Computed values

Q: What does ωB97X-D3(BJ) give for the transition structure for formation of MoH2(O)2 and SiH3Br via gas-phase ligand exchange of MoH(O)2Br with SiH4 (on the singlet potential energy surface)?
A: The Mo-Br distance (breaking bond) is 2.55 Å, the Mo-Br Mayer bond order (breaking bond) is 0.63, the Si-H distance (breaking bond) is 1.72 Å, the Si-H Mayer bond order (breaking bond) is 0.39, the Mo-H distance (forming bond) is 1.79 Å and the Mo-H Mayer bond order (forming bond) is 0.53.

Task: estimate the r2SCAN on r2SCAN+rVV10 geometries result for a surface Rh atom (bonded to 9 Rh, and to I of the adsorbate; 0.1 Å above the adsorbate-free surface's top heavy atom; one of 3 alike) beside intact adsorbed HI on pristine Rh(111) (adsorbate coverage of 1.01 per nm²) (remark: at best metastable, as a reacted form is lower).
Answer: Bader charge of Rh (ground state) -0.07 e, Bader charge of Rh (with the core hole, counting its charge) -0.16 e and range of the initial-state Rh 3d5/2 shifts over the like atoms (highest less lowest) 0.16 eV